DFT results

DFT-r2SCAN predicts that Gd$_2$HfO$_5$ (space group Pnma, #62) has a nearest neighbours (Hf–O) of 1.94 Å and a nearest neighbours (Gd–O) of 2.33 Å.